{"formula": "am-Pd78Cu6Si16", "case": "non-spin-polarized DFT", "xc": "DFT (r2SCAN)", "remark": "a learned potential made the glass", "average Bader charge on Cu atoms [e]": 0.23, "average Bader charge on Pd atoms [e]": -0.25, "average Bader charge on Si atoms [e]": 1.13}
{"formula": "a random fcc Cu0.833Zn0.167 alloy", "xc": "DFT (r2SCAN)", "average Bader charge on Cu [e]": -0.04, "average Bader charge on Zn [e]": 0.20}
{"formula": "a random fcc Cu0.833Ga0.167 alloy", "xc": "DFT (r2SCAN)", "average Bader charge on Cu [e]": -0.04, "average Bader charge on Ga [e]": 0.20}